Experiment gives TiAl3 (I4/mmm) a formation enthalpy of -145.6 kJ/mol (300 K). When L12 TiAl3 in Pm-3m (compare: structure) is calculated with PBEsol, the volume in PBEsol is 15.39 Å³ per atom and the formation energy in PBEsol is -0.374 eV per atom. When Al16SbAs15S48 in Cm is calculated with HSE06, the computed band gap is 1.87 eV.